Calculated properties

* LiBaRh2As2 (space group P-3m1, no. 164): DFT (r2SCAN) average Bader charge of Li 0.85 e, average Bader charge of Ba 1.24 e, average Bader charge of Rh -0.54 e, average Bader charge of As -0.51 e